Relaxed structures from a DFT study of S on Si's site at the perfect screw dislocation in Si (Fd-3m)

They can include metastable forms and reference structures, such as a clean host or a free molecule. Learned potentials proposed many of the starting structures, and made any amorphous part.

The defect in the dipole's cell (SSi575, charge +2), relaxed in r2SCAN:
576
Lattice="20.3435 -18.8596 1.9249 19.8426 18.8596 -1.9245 0 0 15.3992" pbc="T T T"
Si 28.874 9.835 -0.922
Si 26.634 6.731 -0.678
Si 13.28 8.964 -0.699
Si 26.645 9.08 -0.697
Si 13.277 6.608 -0.628
Si 15.498 9.771 -0.562
Si 24.41 13.011 -0.563
Si 17.759 5.873 -0.457
Si 24.422 5.924 -0.494
Si 19.97 9.036 -0.489
Si 22.19 9.843 -0.519
Si 15.5 12.13 -0.546
Si 22.188 12.201 -0.482
Si 17.721 12.925 -0.459
Si 19.976 6.68 -0.436
Si 17.788 3.519 -0.313
Si 17.706 15.28 -0.344
Si 19.917 16.098 -0.311
Si 32.635 2.435 -0.192
Si 19.864 18.45 -0.075
Si 26.667 -0.382 0.041
Si 15.734 0.362 -0.025
Si 39.082 0.378 -0.026
Si 13.57 -0.454 0.05
Si 5.602 0.444 0.073
Si 30.822 3.742 0.134
Si 34.647 3.484 0.218
Si 5.49 2.787 0.347
Si 24.635 -3.514 0.4
Si 13.503 -2.813 0.363
Si 28.785 0.52 0.355
Si 26.857 -2.708 0.543
Si 11.318 -3.7 0.65
Si 7.722 3.509 0.601
Si 11.301 -6.019 0.732
Si 7.71 5.883 0.697
Si 29.136 -6.672 0.831
Si 9.925 6.651 1.045
Si 29.93 6.857 1.022
Si 9.922 9.015 0.963
Si 29.972 9.171 1.009
Si 9.046 -6.67 1.058
Si 31.35 -5.899 1.162
Si 31.332 -3.52 1.246
Si 12.157 9.761 1.179
Si 12.206 2.677 1.349
Si 14.407 5.843 1.344
Si 27.709 6.038 1.263
Si 25.535 9.859 1.272
Si 25.54 12.222 1.317
Si 6.765 -2.661 1.38
Si 27.54 3.716 1.401
Si 16.63 6.642 1.441
Si 23.31 6.709 1.439
Si 16.623 8.999 1.38
Si 23.311 9.065 1.393
Si 18.845 9.8 1.433
Si 14.37 12.921 1.355
Si 4.548 -3.486 1.497
Si 33.56 -2.785 1.462
Si 14.427 3.485 1.495
Si 21.094 5.9 1.5
Si 18.841 12.155 1.461
Si 21.058 12.963 1.463
Si 10.289 -0.549 1.602
Si 18.909 2.732 1.647
Si 25.421 2.787 1.618
Si 21.117 3.545 1.636
Si 21.036 15.316 1.587
Si 33.479 -0.42 1.72
Si 35.713 0.348 1.842
Si 23.319 -0.395 1.935
Si 2.208 0.415 1.888
Si 12.408 0.353 1.885
Si 18.986 0.382 1.912
Si 25.48 0.424 1.869
Si 16.78 -0.433 1.958
Si 6.683 -0.336 2.02
Si 19.166 -16.131 2.132
Si 21.376 -15.307 2.173
Si 21.268 -3.549 2.213
Si 16.831 -2.786 2.189
Si 35.656 2.683 2.181
Si 21.349 -12.954 2.32
Si 19.082 -6.705 2.34
Si 21.3 -5.901 2.349
Si 14.619 -3.586 2.294
Si 23.478 -2.735 2.261
Si 4.364 3.575 2.27
Si 16.889 -12.224 2.373
Si 23.567 -12.149 2.399
Si 16.872 -9.864 2.427
Si 23.561 -9.793 2.435
Si 19.095 -9.061 2.379
Si 14.631 -5.939 2.426
Si 14.662 -13.022 2.479
Si 25.783 -6.632 2.511
Si 10.155 -2.77 2.518
Si 12.397 -9.072 2.648
Si 25.781 -8.987 2.573
Si 12.415 -6.726 2.645
Si 28.025 -3.5 2.581
Si 8.819 2.869 2.648
Si 30.869 3.759 2.589
Si 28.019 -5.868 2.697
Si 8.716 0.564 2.926
Si 28.774 0.593 2.867
Si 31.079 6.06 2.862
Si 11.059 5.849 3.039
Si 28.853 9.903 2.99
Si 32.501 -6.746 3.085
Si 7.929 -5.857 3.056
Si 7.946 -3.49 3.159
Si 30.232 -2.768 3.197
Si 28.751 2.907 3.2
Si 11.065 3.482 3.181
Si 13.282 6.634 3.227
Si 26.617 6.754 3.233
Si 13.274 8.997 3.154
Si 26.635 9.108 3.196
Si 15.5 9.78 3.282
Si 22.188 9.836 3.332
Si 15.495 12.139 3.292
Si 24.408 13 3.279
Si 34.705 -3.574 3.385
Si 17.755 5.865 3.391
Si 24.406 5.942 3.378
Si 19.973 6.673 3.414
Si 19.969 9.029 3.36
Si 22.188 12.192 3.365
Si 17.717 12.933 3.386
Si 36.924 -2.791 3.51
Si 3.401 -2.72 3.475
Si 15.566 2.697 3.479
Si 17.782 3.509 3.538
Si 24.376 3.589 3.539
Si 17.702 15.289 3.498
Si 19.913 16.102 3.538
Si 22.192 2.763 3.608
Si 36.887 -0.437 3.729
Si 26.746 -0.34 3.745
Si 32.458 0.396 3.743
Si 3.252 -0.38 3.802
Si 15.608 0.355 3.834
Si 22.28 0.412 3.849
Si 39.092 0.381 3.794
Si 19.849 18.452 3.789
Si 13.382 -0.458 3.934
Si 20.093 -0.408 3.869
Si 5.415 0.436 3.889
Si 22.498 -16.096 4.075
Si 18.029 -15.341 4.082
Si 17.947 -3.571 4.13
Si 20.157 -2.759 4.11
Si 30.37 -0.548 4.118
Si 34.486 3.505 4.142
Si 24.627 -3.492 4.247
Si 13.491 -2.801 4.213
Si 32.241 2.735 4.205
Si 5.479 2.794 4.194
Si 18.014 -12.988 4.27
Si 24.687 -12.932 4.326
Si 20.234 -12.181 4.257
Si 20.218 -9.824 4.305
Si 22.441 -9.02 4.347
Si 15.753 -6.721 4.337
Si 22.432 -6.662 4.298
Si 17.971 -5.925 4.259
Si 15.754 -9.077 4.367
Si 24.655 -5.854 4.393
Si 26.846 -2.67 4.364
Si 13.515 -12.223 4.46
Si 26.91 -12.152 4.499
Si 13.533 -9.87 4.516
Si 26.907 -9.797 4.513
Si 11.258 -3.517 4.467
Si 7.662 3.685 4.485
Si 11.26 -5.888 4.574
Si 7.669 6.003 4.562
Si 29.141 -6.689 4.683
Si 29.136 -9.047 4.758
Si 29.964 6.758 4.842
Si 9.926 9.023 4.814
Si 9.921 6.665 4.89
Si 29.995 9.099 4.85
Si 9.032 -6.611 4.951
Si 31.393 -6.022 4.996
Si 31.403 -3.702 5.056
Si 27.765 5.925 5.108
Si 12.155 9.773 5.055
Si 25.514 9.889 5.139
Si 6.777 -2.697 5.205
Si 12.218 2.648 5.228
Si 27.73 3.551 5.237
Si 14.408 5.83 5.192
Si 16.626 8.995 5.223
Si 25.522 12.24 5.182
Si 14.38 12.907 5.211
Si 4.556 -3.503 5.335
Si 33.584 -2.797 5.308
Si 16.63 6.636 5.29
Si 23.299 6.717 5.306
Si 23.301 9.073 5.255
Si 18.848 9.799 5.281
Si 18.845 12.156 5.304
Si 21.065 12.966 5.31
Si 8.698 0.531 5.446
Si 25.525 2.791 5.448
Si 14.437 3.468 5.35
Si 21.086 5.906 5.359
Si 21.049 15.322 5.428
Si 18.895 2.735 5.509
Si 21.099 3.552 5.512
Si 33.661 -0.428 5.567
Si 6.579 -0.372 5.724
Si 18.966 0.383 5.743
Si 25.667 0.445 5.688
Si 35.831 0.36 5.699
Si 16.777 -0.436 5.765
Si 23.448 -0.378 5.779
Si 2.21 0.412 5.782
Si 12.304 0.323 5.881
Si 19.163 -16.13 5.974
Si 21.377 -15.314 6.016
Si 16.824 -2.785 6.032
Si 35.662 2.7 5.997
Si 14.614 -3.591 6.141
Si 21.283 -3.534 6.068
Si 23.499 -2.72 6.12
Si 4.366 3.573 6.121
Si 21.356 -12.96 6.169
Si 16.883 -12.207 6.215
Si 23.575 -12.156 6.249
Si 19.098 -9.05 6.231
Si 19.09 -6.694 6.193
Si 21.31 -5.889 6.202
Si 14.662 -13.006 6.321
Si 16.876 -9.85 6.275
Si 23.563 -9.801 6.285
Si 14.63 -5.945 6.268
Si 25.789 -9.019 6.416
Si 12.406 -6.719 6.449
Si 25.781 -6.657 6.354
Si 28.001 -3.508 6.4
Si 8.827 2.754 6.352
Si 31.098 3.497 6.364
Si 12.399 -9.074 6.469
Si 28.006 -5.874 6.537
Si 10.164 -2.88 6.516
Si 30.356 -0.585 6.63
Si 31.133 5.858 6.622
Si 10.269 -0.574 6.786
Si 28.878 9.836 6.834
Si 7.907 -5.84 6.943
Si 30.252 -2.892 6.903
Si 11.04 5.843 6.881
Si 32.5 -6.731 6.98
Si 11.032 3.476 7.002
Si 26.638 6.742 7.036
Si 13.28 8.962 6.998
Si 26.645 9.089 7.019
Si 7.913 -3.48 7.056
Si 28.915 2.771 7.116
Si 13.276 6.607 7.07
Si 15.502 9.76 7.129
Si 15.509 12.114 7.137
Si 24.406 13.014 7.148
Si 34.718 -3.598 7.222
Si 17.758 5.876 7.248
Si 24.428 5.931 7.221
Si 19.968 9.038 7.216
Si 22.187 9.846 7.192
Si 22.185 12.204 7.223
Si 17.724 12.922 7.234
Si 3.422 -2.723 7.317
Si 15.578 2.704 7.343
Si 19.976 6.682 7.274
Si 17.716 15.276 7.34
Si 36.93 -2.797 7.363
Si 22.238 2.765 7.449
Si 17.785 3.522 7.401
Si 24.451 3.577 7.379
Si 19.925 16.095 7.381
Si 32.409 0.312 7.456
Si 36.901 -0.448 7.6
Si 19.876 18.447 7.607
Si 3.386 -0.379 7.658
Si 20.078 -0.405 7.698
Si 26.66 -0.373 7.721
Si 15.735 0.362 7.679
Si 22.285 0.412 7.658
Si 39.084 0.381 7.66
Si 13.571 -0.454 7.754
Si 5.608 0.438 7.771
Si 22.499 -16.094 7.927
Si 18.034 -15.336 7.923
Si 17.94 -3.566 7.978
Si 20.152 -2.755 7.956
Si 28.784 0.535 7.973
Si 5.495 2.783 8.04
Si 34.54 3.476 7.991
Si 18.016 -12.984 8.107
Si 20.233 -12.179 8.1
Si 22.434 -6.664 8.148
Si 17.964 -5.922 8.109
Si 24.641 -3.508 8.098
Si 13.504 -2.813 8.067
Si 32.335 2.626 8.104
Si 24.69 -12.932 8.186
Si 20.221 -9.824 8.151
Si 15.75 -9.081 8.218
Si 22.443 -9.02 8.194
Si 15.744 -6.724 8.189
Si 24.658 -5.865 8.239
Si 26.863 -2.698 8.234
Si 13.519 -12.226 8.293
Si 7.724 3.507 8.297
Si 26.905 -12.131 8.398
Si 13.522 -9.862 8.362
Si 26.905 -9.781 8.39
Si 11.303 -6.017 8.439
Si 11.318 -3.699 8.355
Si 7.71 5.881 8.396
Si 29.139 -6.676 8.527
Si 29.141 -9.04 8.61
Si 9.924 6.648 8.745
Si 30.032 6.622 8.652
Si 9.921 9.011 8.662
Si 30.034 9 8.689
Si 9.05 -6.667 8.795
Si 31.357 -5.915 8.862
Si 31.356 -3.54 8.937
Si 27.768 6.002 8.937
Si 12.156 9.753 8.88
Si 12.201 2.676 9.05
Si 27.816 3.687 9.034
Si 14.404 5.844 9.045
Si 25.54 9.854 8.987
Si 25.541 12.218 9.027
Si 14.388 12.872 9.049
Si 6.764 -2.662 9.094
Si 16.625 6.645 9.143
Si 16.619 9.002 9.082
Si 23.314 9.065 9.103
Si 18.84 9.803 9.135
Si 4.544 -3.484 9.203
Si 33.6 -2.85 9.154
Si 14.418 3.485 9.197
Si 21.102 5.901 9.209
Si 23.321 6.707 9.153
Si 18.836 12.157 9.162
Si 21.052 12.966 9.166
Si 10.287 -0.55 9.307
Si 33.541 -0.507 9.349
Si 25.61 2.789 9.295
Si 21.032 15.319 9.289
Si 18.918 2.734 9.359
Si 21.133 3.545 9.357
Si 35.752 0.328 9.529
Si 23.339 -0.384 9.636
Si 2.216 0.414 9.58
Si 12.405 0.353 9.587
Si 18.988 0.383 9.618
Si 25.509 0.429 9.568
Si 16.781 -0.434 9.662
Si 6.681 -0.337 9.726
Si 19.18 -16.126 9.807
Si 35.74 2.675 9.805
Si 21.385 -15.304 9.861
Si 21.276 -3.542 9.912
Si 16.83 -2.788 9.891
Si 21.348 -12.951 10.018
Si 19.086 -6.702 10.039
Si 21.305 -5.896 10.049
Si 14.618 -3.593 9.996
Si 23.488 -2.727 9.96
Si 4.374 3.576 9.963
Si 16.886 -12.219 10.06
Si 23.567 -12.146 10.098
Si 16.874 -9.862 10.123
Si 23.564 -9.789 10.135
Si 19.096 -9.058 10.078
Si 14.63 -5.949 10.128
Si 14.665 -13.027 10.153
Si 25.79 -6.626 10.209
Si 10.153 -2.772 10.222
Si 31.229 3.403 10.22
Si 12.412 -9.096 10.342
Si 25.785 -8.983 10.272
Si 12.415 -6.746 10.346
Si 28.043 -3.488 10.273
Si 8.814 2.869 10.348
Si 28.031 -5.862 10.393
Si 28.797 0.549 10.495
Si 31.196 5.782 10.516
Si 8.714 0.564 10.631
Si 11.056 5.848 10.739
Si 28.907 9.787 10.672
Si 32.504 -6.757 10.786
Si 7.933 -5.867 10.781
Si 7.947 -3.495 10.875
Si 30.269 -2.772 10.886
Si 28.983 2.83 10.885
Si 11.06 3.482 10.882
Si 13.279 6.633 10.928
Si 26.671 6.709 10.922
Si 13.272 8.995 10.857
Si 26.664 9.067 10.889
Si 15.498 9.775 10.991
Si 22.184 9.839 11.032
Si 15.496 12.131 11.007
Si 24.403 13.002 10.981
Si 34.744 -3.644 11.059
Si 17.75 5.867 11.092
Si 24.447 5.924 11.074
Si 19.969 6.676 11.114
Si 19.964 9.032 11.061
Si 22.183 12.195 11.067
Si 17.716 12.93 11.092
Si 36.945 -2.813 11.204
Si 3.396 -2.718 11.179
Si 15.558 2.695 11.177
Si 17.772 3.51 11.235
Si 24.495 3.569 11.219
Si 17.702 15.284 11.208
Si 19.911 16.101 11.244
Si 22.269 2.762 11.299
Si 36.928 -0.461 11.405
Si 26.773 -0.352 11.437
Si 32.582 0.219 11.393
Si 3.248 -0.378 11.504
Si 15.603 0.352 11.534
Si 39.123 0.371 11.485
Si 19.849 18.45 11.498
Si 13.379 -0.464 11.634
Si 20.104 -0.406 11.57
Si 5.411 0.44 11.591
Si 22.297 0.412 11.551
Si 22.513 -16.096 11.761
Si 18.09 -15.341 11.769
Si 17.95 -3.574 11.83
Si 20.162 -2.758 11.809
Si 30.401 -0.528 11.793
S 32.572 2.495 11.826
Si 34.664 3.456 11.776
Si 24.633 -3.493 11.943
Si 13.488 -2.809 11.914
Si 5.476 2.798 11.895
Si 18.009 -12.991 11.961
Si 24.688 -12.931 12.024
Si 20.23 -12.18 11.957
Si 20.218 -9.824 12.004
Si 22.441 -9.019 12.046
Si 15.752 -6.733 12.039
Si 22.434 -6.661 11.997
Si 17.97 -5.93 11.959
Si 13.544 -12.247 12.135
Si 15.755 -9.092 12.068
Si 24.658 -5.855 12.092
Si 26.856 -2.677 12.059
Si 26.91 -12.152 12.198
Si 13.537 -9.892 12.219
Si 26.907 -9.798 12.212
Si 11.257 -3.532 12.167
Si 7.66 3.686 12.187
Si 11.263 -5.909 12.271
Si 7.668 6.004 12.262
Si 29.139 -6.692 12.382
Si 29.135 -9.05 12.457
Si 9.924 9.024 12.515
Si 30.039 8.951 12.544
Si 9.057 -6.692 12.641
Si 30.048 6.546 12.555
Si 9.92 6.666 12.59
Si 31.391 -6.032 12.696
Si 31.399 -3.713 12.758
Si 27.802 5.873 12.813
Si 12.153 9.774 12.758
Si 25.524 9.874 12.819
Si 6.771 -2.688 12.905
Si 12.213 2.647 12.926
Si 27.893 3.51 12.947
Si 14.405 5.83 12.892
Si 16.622 8.997 12.931
Si 23.307 9.065 12.943
Si 25.528 12.228 12.869
Si 14.374 12.909 12.925
Si 4.551 -3.501 13.038
Si 33.616 -2.902 12.969
Si 14.431 3.467 13.048
Si 21.091 5.903 13.048
Si 16.626 6.638 12.992
Si 23.309 6.708 12.988
Si 18.844 9.801 12.983
Si 18.842 12.158 13.01
Si 21.061 12.968 13.012
Si 8.694 0.533 13.149
Si 21.044 15.324 13.135
Si 33.772 -0.568 13.219
Si 18.899 2.732 13.19
Si 25.633 2.773 13.151
Si 21.109 3.548 13.178
Si 6.573 -0.366 13.427
Si 35.9 0.318 13.388
Si 18.965 0.38 13.438
Si 25.701 0.428 13.393
Si 16.776 -0.44 13.462
Si 23.467 -0.38 13.479
Si 2.209 0.413 13.487
Si 12.301 0.322 13.579
Si 19.218 -16.138 13.651
Si 21.414 -15.313 13.71
Si 16.821 -2.791 13.729
Si 35.771 2.661 13.665
Si 14.611 -3.601 13.84
Si 21.285 -3.538 13.766
Si 23.504 -2.724 13.818
Si 4.365 3.575 13.827
Si 21.358 -12.959 13.866
Si 16.866 -12.248 13.922
Si 23.576 -12.155 13.948
Si 19.088 -9.067 13.932
Si 19.084 -6.706 13.893
Si 21.306 -5.896 13.9
Si 14.616 -13.049 14.03
Si 16.86 -9.878 13.979
Si 23.563 -9.8 13.984
Si 14.626 -5.958 13.968
Si 25.79 -9.019 14.115
Si 12.403 -6.741 14.149
Si 25.78 -6.658 14.054
Si 27.996 -3.509 14.1
Si 8.824 2.756 14.055
Si 12.401 -9.102 14.167
Si 28.005 -5.875 14.237
Si 10.163 -2.883 14.209
Si 30.327 -0.569 14.307
Si 10.267 -0.577 14.481
Si 7.912 -5.854 14.609
Si 30.243 -2.88 14.595
Si 11.04 5.845 14.581
Si 31.106 5.914 14.57
Si 32.495 -6.729 14.686
Si 7.915 -3.49 14.737
Si 11.031 3.477 14.703
Si 34.706 -3.592 14.951
Si 3.417 -2.72 15.02
Si 32.47 0.151 15.016
Si 15.579 2.703 15.034
Si 28.756 2.778 15.044
Si 24.426 3.568 15.03
Si 36.924 -2.802 15.074
Si 22.219 2.759 15.116
Si 36.901 -0.456 15.334
Si 22.282 0.406 15.349
Si 3.38 -0.377 15.364
Si 20.076 -0.41 15.392
Si 22.5 -16.094 15.637
Si 18.113 -15.338 15.597
Si 17.938 -3.571 15.675
Si 20.15 -2.761 15.653
Si 18.017 -12.992 15.812
Si 20.235 -12.181 15.8
Si 22.431 -6.668 15.847
Si 17.96 -5.929 15.808
Si 24.69 -12.93 15.885
Si 20.22 -9.827 15.852
Si 15.743 -9.093 15.923
Si 22.441 -9.024 15.893
Si 15.74 -6.732 15.889
Si 24.654 -5.87 15.94
Si 13.495 -12.245 16.038
Si 26.905 -12.13 16.098
Si 13.511 -9.871 16.072
Si 26.905 -9.78 16.091
Si 29.14 -9.036 16.311
